Computed values

SrZrO3 perovskite (1 Sr_Zr + 1 O vacancy per 8 f.u.), most favorable arrangement found, cell and ions relaxed, space group P1, referred to pseudo-cubic axes a ≤ b ≤ c / r²SCAN+rVV10 (remark: not checked against measurements) / lattice parameter a 4.102 Å / lattice parameter b 4.135 Å / c-axis lattice constant 4.163 Å / volume per f.u. 70.61 Å^3 / mean angle subtended at a shared anion by adjacent octahedral cations 153.9 degrees / largest deviation of α, β or γ from 90° 0.6 degrees
polar Pca2₁ phase of Hf0.25Zr0.75O2 with 3.12 cat.% Ba and compensating vacancies on 1.56% of O sites, cell and ions relaxed to zero stress, single Zr24Hf7BaO63 SQS cell / r2SCAN (remark: not checked against measurements) / lattice parameter a 5.299 Å / lattice constant b 5.064 Å / c-axis lattice parameter 5.117 Å
rock salt GaN with Zn on 8.33% of the cation sites and Sn on 8.33% of the cation sites, stress-free, one quasi-random Ga40Zn4Sn4N48 cell / r²SCAN+rVV10 (remark: not checked against measurements) / lattice parameter a 4.255 Å
beryllium and hafnium co-doped zinc blende GaN, 25 at.% Be and 25 at.% Hf on the cation sublattice, cell and ions relaxed to zero stress, single Ga24Be12Hf12N48 SQS cell / PBEsol (remark: not checked against measurements) / lattice parameter a 4.485 Å
h-BN-like ZnO with 8.33% Be substitution on the cation sublattice, layers constrained to be planar, film constrained in plane to the (0001) net of the wurtzite phase, equibiaxial strain -1%, alloy modeled by one Zn44Be4O48 SQS / LDA (remark: not checked against measurements) / lattice parameter a 3.110 Å / c-axis lattice parameter 5.092 Å
(Sr, Hf) co-doped layered hexagonal GaN with 8.33% Sr and 8.33% Hf on the cation sites, layers held flat, cell and ions relaxed to zero stress, single Ga40Sr4Hf4N48 SQS cell / r²SCAN+rVV10 (remark: not checked against measurements) / lattice parameter a 3.417 Å / c-axis lattice parameter 4.738 Å
perovskite-phase KTaO3 with Nb occupying 1 of the Ta sites in 8 formula units, stress-free, space group Pm-3m, pseudocubic axes a ≤ b ≤ c / LDA (remark: not checked against measurements) / lattice parameter a 3.957 Å / lattice parameter b 3.957 Å / c-axis lattice constant 3.957 Å / volume per f.u. 61.97 Å^3 / mean angle subtended at a shared anion by adjacent octahedral cations 180.0 degrees
polar Pca2₁ phase of HfO2 with 3.12 cat.% Al and H on 1.56% of anion sites, cell and ions relaxed to zero stress, single Hf31AlO63H SQS cell / r2SCAN (remark: not checked against measurements) / lattice parameter a 5.246 Å / lattice constant b 5.016 Å / c-axis lattice parameter 5.042 Å
anatase-type TiO2 with 1 Zn on the Ti sublattice and 1 Zn in interstitial positions per 16 formula units, most stable configuration found, fully relaxed, Pm symmetry, ideal anatase axes, a ≤ b / PBEsol (remark: not checked against measurements; functionals give different space groups) / lattice parameter a 3.791 Å / lattice parameter b 3.822 Å / c-axis lattice constant 9.543 Å / volume per f.u. 34.56 Å^3
rutile-type TiO2 with 1 substitutional Al on the Ti sublattice and 1 interstitial H per 8-formula-unit cell, most stable configuration found, (101)-oriented film pseudomorphic on SnO2, P1 symmetry, axes of the ideal rutile cell / r²SCAN+rVV10 (remark: not checked against measurements; for one orientation of the dopants; the film keeps a shear from its dopants' order) / lattice parameter a 4.810 Å / lattice parameter b 4.687 Å / c-axis lattice constant 2.918 Å
magnesium and titanium co-doped zinc blende Al0.75Sc0.25N, 8.33 at.% Mg and 8.33 at.% Ti on the cation sublattice, cell and ions relaxed to zero stress, single Al28Sc12Ti4Mg4N48 SQS cell / r2SCAN (remark: not checked against measurements) / lattice parameter a 4.542 Å
rock-salt GaN co-doped with 16.7 at.% Li and 16.7 at.% Ta (cation basis), cell and ions relaxed to zero stress, single Ga32Li8Ta8N48 SQS cell / r2SCAN (remark: not checked against measurements) / lattice parameter a 4.280 Å